Calculated properties

crystal; symmetry; case; theory; remark; result
bare Mo(110); -; gain peak (mostly the scissor of CH2 bonded to three Mo) in the infrared difference spectrum (after less before, reacting groups only, field normal to the surface, 20 cm-1 line width) of the step Me* → CH2* + H* (earlier: Me is adsorbed alone), 1.1 nm² cell; r2SCAN+rVV10; "not checked against measurements; the product may have lower forms"; IR intensity gained per cell (single-line equivalent at equal height) 5.9 km/mol
fluorinated m-HfO₂(1̄11) at a coverage of 18.3 F atoms nm⁻²; -; "F atom (bonded to Si; one of 3 alike) of intact adsorbed SiF4, coverage 0.76 per nm²"; r2SCAN ΔSCF on r2SCAN+rVV10 geometries; "not checked against measurements; the surface is metastable, as it has a lower form"; "F 1s XPS chemical shift referenced to the F atom bonded to Si in the free SiF₄ molecule -0.43 eV; F 1s binding-energy shift excluding final-state relaxation, relative to F bound to Si in gaseous SiF₄ 0.56 eV; screening contribution to the F 1s binding energy shift with respect to F bound to Si in gaseous SiF₄ -0.99 eV"
one Y atom on a free-standing octahedral (1T) PtSe₂ monolayer missing one Se atom from the upper face and a nearest Se atom from the lower face; -; -; HSE06+rVV10 on r2SCAN+rVV10 geometries; "not checked against measurements; a trap on the path costs more to leave; leaving the opening costs more"; E_b for penetration through the sheet, from the landing site 0.47 eV
C–O bond scission in CO* to give C* + O* on the Ir(111) surface precovered with 7.8 CO/nm²; -; 1.03 nm² cell; rev-vdW-DF2; "not checked against measurements; the layer rearranges into a higher form than its reference, and a lower one may exist"; energy change of the surface reaction, each species adsorbed on its own 1.41 eV
bond cleavage in HCOOH* to yield CHOH* and O* on Ru(101̄5) with an acetylacetonate adlayer of 1.8 ligands nm⁻²; -; 1.69 nm² cell, acac: acetylacetonate; harmonic transition-state theory on rev-vdW-DF2; "this method missed its lab check on clean surfaces' barriers; the barrier may be far too high, as the path may not begin at the reactant's lowest pose; the barrier may be too low, as DFT didn't follow the whole path; any barrier to entering the layer is left out"; log₁₀ of the reaction probability per gas-surface collision at 300 °C, without blocking by the layer 0.0
non-crystalline In–Ga–Zn oxide with [In]:[Ga]:[Zn] = 2:1:3; -; "O atom (bonded to 2 In and 1 Ga; 3.76 Å from the defect) at interstitial H (charge +1; as a hydroxyl; nearest metals Ga at 2.4 Å, Zn at 2.6 Å, Zn at 2.7 Å, In at 2.7 Å and Ga at 3.0 Å)"; r2SCAN; "such values missed their lab check; a learned potential made the glass; the sign means little, as η is near 1"; "nuclear quadrupole coupling constant C_Q of ¹⁷O 3.47 MHz; asymmetry parameter of the nuclear quadrupole interaction 0.98"
AlSb; F4̄3m; Sb knock-on, bonded to 4 Al, 144-atom cell at 0 K, kicked along [1 0.08 0.09], 55° from pointing at a bonded neighbour, on a line that passes 1.6 Å from the Al atom 4.9 Å ahead; r2SCAN molecular dynamics; -; "peak kinetic energy of the most energetic secondary recoil for a primary recoil of 6.91 eV 0.7 eV; peak kinetic energy of the most energetic secondary recoil for a primary recoil of 8.29 eV 0.8 eV; peak kinetic energy of the most energetic secondary recoil for a primary recoil of 9.95 eV 1.2 eV; peak kinetic energy of the most energetic secondary recoil for a primary recoil of 11.9 eV 1.6 eV; peak kinetic energy of the most energetic secondary recoil for a primary recoil of 13.1 eV 0.9 eV; peak kinetic energy of the most energetic secondary recoil for a primary recoil of 14.3 eV 0.9 eV"
extra Rh atom in densified amorphous SiO₂; -; Fermi level at mid-gap; HSE06 on r2SCAN geometries; "not checked against measurements; the glass is a bond-switching model"; q of the most stable charge state 1 e
one adsorbed S atom on an Cu(110) substrate; -; -; RPBE; not checked against measurements; E_ad, free-atom reference (negative for exothermic adsorption) -4.366 eV
6L WSe₂ stack with AbA BcB CaC BcB AbA BcB stacking; -; sites lettered from the bottom, anions in capitals; r2SCAN+rVV10; not checked against measurements; "site-averaged electrostatic potential difference φ_5 − φ_4 (layers indexed bottom to top) 48.1 mV; number of electrons transferred per unit area from layer 4 to layer 5 above it -1.48 ×10¹² cm⁻²; site-averaged electrostatic potential difference φ_6 − φ_5 (layers indexed bottom to top) -54.4 mV; number of electrons transferred per unit area from layer 5 to layer 6 above it 1.54 ×10¹² cm⁻²"
thermal ALD of TiSi2 on Si/Ti-terminated C54-TiSi2(131) (axes a < b < c) from Ti(N(CH3)2)3Cp, then SiH2Cl2; -; doses: 10 Pa for 2 s then 100 Pa for 10 s, with 5 s purges; a mean-field microkinetic model on r2SCAN+rVV10//rev-vdW-DF2 (worse than guessing on published processes); "this model missed its lab check; the precursor already loosens a ligand as it lands; the model has no sink for the precursor's carbon, so any that stays limits growth; saturation is unsure, as dense layers rebuild the surface; no growth of TiSi2, with solid SiC favoured; that may be false, as this functional puts deposition too far uphill"; "net areal density of Si atoms added per cycle at 400 °C 0.00 atoms/nm²; net areal density of Ti atoms added per cycle at 400 °C 0.00 atoms/nm²"
α-cristobalite SiO₂(101) with a single-silanol density of 4.9 nm⁻²; -; band of the Si-O stretch of OH bonded to Hf and Si (one mode per cell) at the reacting site before the step O-HfCl3* + H2S → O-HfCl2(SH)* + HCl (earlier: HfCl4 binds at O-H and loses Cl as HCl), 1.6 nm² cell; PBEsol; -; average bond length for the stretching mode 1.685 Å